## AgPd2Te6 (R-3)
r2SCAN+rVV10 results
total magnetic moment per atom: 0.00 μB/atom

## Sc2OSe2 (C2/m)
DFT-r2SCAN results
total magnetic moment per atom: 0.00 μB/atom

## MgSc2O4 (Fd-3m)
DFT-r2SCAN results
total magnetic moment per atom: 0.00 μB/atom

## TaRu2 (I4/mmm)
DFT-r2SCAN results
total magnetic moment per atom: 0.00 μB/atom

## Ti5V4C6 (P21/m)
DFT-r2SCAN results
total magnetic moment per atom: 0.00 μB/atom

## Ru3Ge4As3 (Im-3m)
r2SCAN+rVV10 results
total magnetic moment per atom: 0.00 μB/atom

## BeGeN2 (I-42d)
DFT-r2SCAN results
total magnetic moment per atom: 0.00 μB/atom

## La3ThN4 (Pm-3m)
DFT-r2SCAN results
total magnetic moment per atom: 0.00 μB/atom